Simulation summary

compound & symmetry & case & functional & result \\
\hline
O32 V25 & P1 & - & r2SCAN+U & volume 10.4 Å³ per atom \\
As3 Ba3 Rh1 & Cmme & - & DFT-r2SCAN & volume 33.2 Å³ per atom \\
As1 C5 Mn2 Ti4 & P6$_{3}$/mmc & - & DFT-PBEsol & density 5.96 g/cm3; decomposition energy (negative if stable) 12 meV/atom; total DOS at the Fermi energy 0.37 per eV per atom \\
Co1 H1 Mn1 Ni1 O6 & Pmn2$_{1}$ & - & DFT-r2SCAN & largest local moment 2.35 μB; magnetization 0.00 T; lowest energy among non-FM spin configurations, referenced to FM -27 meV per magnetic atom \\
F5 Fe3 O2 & P2$_{1}$/c & - & r2SCAN+U & calculated minimum direct band gap 2.64 eV \\
As1 C1 Cr3 & Cmcm & no spin & DFT-r2SCAN & enthalpy of formation 0.09 eV per atom \\
Ni1 O6 Sb1 Sc2 & R-3 & - & r2SCAN+U+rVV10 & calculated minimum direct band gap 2.53 eV \\
Au1 P1 S4 & P-1 & - & DFT-r2SCAN & r2SCAN-calculated ε$_{inf}$ 5.84 \\
MgSc3GeN5 & Pm & - & DFT-r2SCAN & volume 11.8 Å³ per atom \\
Cu2ScGaS4 & I-4 & - & DFT-r2SCAN & volume 19.7 Å³ per atom \\
MgMn3Ni4 & P4/mmm & - & DFT-r2SCAN & modulus of rigidity (G) 84 GPa; Young's modulus (Y) 208 GPa \\
Zr3TaOs3Si2 & P-62m & (21-30) surface & DFT-r2SCAN & γ$_{surf}$ 2.62 J/m2 \\
Mg1 O4 Y2 & C2/m & - & DFT-r2SCAN & density 4.81 g/cm3; decomposition energy (negative if stable) 89 meV/atom; cohesive energy per atom 6.57 eV per atom \\
ScZnIn & F-43m & - & DFT-r2SCAN & total magnetic moment per atom 0.00 μB/atom \\
Mn1 Na4 O4 & Fmm2 & - & r2SCAN+U & total magnetic moment per atom 0.00 μB/atom \\
ZrP2O5F4 & P21/m & - & diffusion Monte Carlo on cohesion (with LDA's fixed nodes, against r2SCAN+rVV10) & DMC correction to the cohesive energy -0.01 eV per atom \\